First-principles data

gaseous BH(OEt)⁻, singlet, anion of: ethoxohydridoboron; ωB97X-D3(BJ); B-H distance (center to ligand) 1.250 Å; B-O distance 1.405 Å; H-B-O angle 104 degrees